Hf interstitial defect in the vicinity of the monoclinic HfO₂(001)/a-SiO₂ interface, 1.1 Å into the amorphous SiO2 from interface 2, bonded to 5 O at charge +4, bonded to 6 O at charge -2
functional: HSE06 hybrid DFT
remark: one site in one model; a metastable level; includes a wider rearrangement of the stack; the defect moves or rebonds away from this site; this method missed its lab check
optical level for charge -2 to -1, above the valence-band maximum of monoclinic HfO₂: 4.59 eV
Franck-Condon shift in the final state of the -2 → -1 charge transition: 0.90 eV
mass-weighted structural difference between the equilibrium geometries in charge states -1 and -2: 3.8 amu^½ Å

α-quartz SiO2 (space group P3221), As on Si's site next to interstitial H, net spin 1 μB at charge -1 and 0 μB at charge -2, in a metastable form at charge -1
functional: DD-r2SCAN
remark: one charge is never the lowest (negative U); the pair isn't bound at some charges
generalised configuration coordinate offset ΔQ between the -1 and -2 charge states: 5.26 amu^½ Å
ΔR_max between charge states -1 and -2: 0.62 Å

reaction CuCl* → Cu* + Cl* on Al-terminated θ-CuAl2(001) precovered with 4.1 CH3 per nm², 1.46 nm² cell
functional: harmonic transition-state theory on optB88-vdW//rev-vdW-DF2
remark: the same calculation in rev-vdW-DF2 missed its lab check on clean surfaces' barriers; the surface itself rearranges; an adsorbed state may be short-lived; it may split as it lands; no saddle, as the path falls straight to the products
log10(k1/s⁻¹), forward step, T = 200 °C: 12.7
log10(k1/s⁻¹), forward step, T = 300 °C: 12.6
log10(k1/s⁻¹), forward step, T = 400 °C: 12.6

HF-mediated hydrolytic cleavage of the Si–Si bond of the silicon model cluster SiH₂(SiH₃)-SiH₃ in water, 3 further explicit waters, etchant at 1 mol/L, direct path with no adduct
functional: ωB97M-V/C-PCM//B3LYP-D4
remark: this method missed its lab check
Gibbs energy of activation at 25 °C taken as the largest increase from the reactants or any preceding minimum: 147.2 kJ/mol
base-10 logarithm of the per-bond Eyring rate in s⁻¹ at 25 °C and an etchant concentration of 1 mol L⁻¹: -13.0